## amorphous InGaZnO4 (cooled at 3 K/ps), In atom (neighbours O at 2.13, 2.13, 2.22 and 2.28 Å; H at 1.77 Å; nearest metal Zn at 3.19 Å; 1.77 Å from the defect) at an O vacancy holding one H (charge -1; as H on metal; the missing O was bonded to 1 In, 1 Ga and 2 Zn; nearest metals Ga at 1.7 Å, Zn at 1.9 Å, In at 2.4 Å, Zn at 2.5 Å and Ga at 3.5 Å)
HSE06 ΔSCF on r2SCAN geometries results
remark: not checked against measurements; a learned potential made the glass; it may ionize in a larger cell; metals trap two of the electrons, and in HSE06 such forms are almost never as stable as charge +1; without the cell's charged background, about 0.2 eV higher per unit of positive charge
In 3d binding energy relative to the average for indium in the defect-free film: -0.24 eV